[r2SCAN+rVV10] OH-terminated amorphous Al2O3 (7.2 OH nm⁻²), MoO2Cl2 adsorbed on a full inhibitor layer of aniline (bound by aniline + OH* → C6H6N* + H2O; 4.5 per nm²), less one molecule per cell,, slab cell with a surface area of 1.11 nm² (remark: one patch of a glass that a learned potential made; the slab has a lower form): shortest distance from the molecule's Cl to the surface's H = 2.28 Å, shortest distance from the molecule's Mo to an inhibitor's N = 2.33 Å, shortest distance from the molecule's O to the surface's Al = 1.93 Å, height of the precursor's Mo above the undisturbed layer's top heavy atom = -2.7 Å, net Bader charge of the adsorbed molecule = -0.40 e
[r2SCAN+rVV10] OH-terminated amorphous HfO2 (6.7 OH nm⁻²), HfCl4 adsorbed on a full inhibitor layer of benzenethiol (bound by PhSH + OH* → C6H5S* + H2O; 4.2 per nm²), slab cell with a surface area of 1.19 nm² (remark: one patch of a glass that a learned potential made): shortest distance from the molecule's Cl to the surface's H = 2.53 Å, shortest distance from the molecule's Hf to an inhibitor's S = 2.59 Å, height of the precursor's Hf above the undisturbed layer's top heavy atom = -0.7 Å, net Bader charge of the adsorbed molecule = -0.17 e
[r2SCAN+rVV10] amorphous SiO2 with 4.1 OH per nm², GeCl4 adsorbed, 1.45 nm² cell (remark: one patch of a glass that a learned potential made; the reference surface relaxed to a lower form; the slab has a lower form): shortest distance from the molecule's Cl to the surface's H = 2.28 Å, net Bader charge of the adsorbed molecule = 0.04 e
[r2SCAN+rVV10] a-Si3N4 with 4.3 NH2/nm² and 4.3 NH/nm², HfCl4 adsorbed on a full inhibitor layer of hexafluoroacetylacetone (enol) (bound by Hhfac + NH2* → C5HO2F6* + NH3; 1.7 per nm²), slab cell with a surface area of 1.16 nm² (remark: one patch of a glass that a learned potential made; the slab has a lower form): shortest distance from the molecule's Cl to the surface's H = 2.31 Å, shortest distance from the molecule's Hf to the surface's N = 2.58 Å, shortest distance from the molecule's Hf to an inhibitor's O = 2.24 Å, height of the precursor's Hf above the undisturbed layer's top heavy atom = -1.6 Å, net Bader charge of the adsorbed molecule = -0.04 e